RPBE gives Al diffusion along the Σ13 (510)[001] symmetric tilt grain boundary in fcc Cu (remark: the same calculation in r2SCAN missed its lab check) a substitutional Al energy relative to the most stable Al site there of 0.00 eV, an excess energy of the Al_Cu–V_Cu defect complex over the most favorable Al state there of 0.25 eV and an energy penalty for Al as an interstitial or interstitialcy relative to its most stable state there of 0.21 eV.